First-principles data

NbOBr₂ (space group No. 5) was studied in vdW-DF-cx, where its mean atomic volume equals 22.9 Å3/atom.
InPF₆ (space group No. 148) (gap: G0W0) was studied in the Bethe-Salpeter equation (on r²SCAN's bands), where its BSE binding energy of the lowest singlet exciton equals 1.396 eV, its energy of the first bright exciton relative to the lowest singlet exciton equals 0.000 meV, its E(first non-dark singlet) − E(S1) equals 0.000 meV, its total oscillator strength f_tot of the first bright exciton equals 12.32 per nm³, its oscillator strength of the first bright exciton along its strongest polarization direction equals 18.5 per nm³ and its E(S1) − E(T1) equals 2130.6 meV.
Ba₂Pb (100) (space group No. 12) was studied in r²SCAN, where its surface energy σ equals 0.39 J m⁻².
GeOsSe (space group Pmn21) (temperature: 300) was studied in self-consistent phonons (a learned potential corrected by r²SCAN+rVV10, on DFT's structure as the potential relaxed it when warm), where its static ω_min in the supercell (SCPH, r2SCAN-corrected ML potential, T = 300 K) equals 48 cm⁻¹, its lowest static phonon frequency among unit-cell-doubling modes at 300 K from SCPH using an r²SCAN-corrected interatomic potential equals 76 cm⁻¹, its static frequency of the lowest Γ-point optical phonon at 300 K from SCPH with an r2SCAN-corrected potential equals 109 cm⁻¹, its degree of anharmonicity at 300 K (SCPH, machine-learned potential corrected to r2SCAN+rVV10) equals 0.16, its V(300 K) from SCPH with an ML potential corrected to r²SCAN equals 17.44 Å3/atom and its vibrational free energy at 300 K from SCPH with an r2SCAN-corrected potential equals -8.6 meV/atom.